oxygen vacancy near the a-Al2O3/a-In3GaZn2O8 interface, a-In3GaZn2O8 side of interface 2, d = 6.7 Å by HSE06 hybrid DFT (remark: one site in one model; shallow levels aren't counted; the defect moves or rebonds away from this site; a lower structure may be missing) => most stable charge state over the full EF range of the a-In3GaZn2O8 bandgap 2 e
an O vacancy with added F near the interface of amorphous HfO2 on amorphous In3GaZn2O8, 1.2 Å into the amorphous In3GaZn2O8 from interface 1 by HISS (remark: one site in one model; shallow levels aren't counted) => most stable charge state over the full EF range of the a-In3GaZn2O8 bandgap 1 e